crystal; space group; functional; result
intermetallic CaPt4Au8; I4/mmm; DFT-r2SCAN; "average Bader charge of Ca 1.55 e; average Bader charge of Pt -0.19 e; average Bader charge of Au -0.10 e"
GeInLiO4; Pnma; r²SCAN shifted to the HSE06 gap; "refractive index n (λ → ∞) 1.81; electronic contribution to the dielectric constant 3.26; refractive index at a wavelength of 589 nm 1.83; static electronic birefringence 0.039; Δn(589 nm) 0.039; constringence 40"
dysprosium nickel indium germanide Dy4Ni2InGe4; C2/m; DFT-r2SCAN; "real relative permittivity (n² − k²) at 633 nm 5.6; imaginary permittivity ε″ at 633 nm 21"
intermetallic TiNi2Ru; P4/mmm; DFT-r2SCAN; "Fermi-level DOS projected onto Ti 3d orbitals (per eV per Ti atom) 0.37; Fermi-level DOS projected onto Ni 3d orbitals (per eV per Ni atom) 0.47; Fermi-level DOS projected onto Ru 4d orbitals (per eV per Ru atom) 0.98"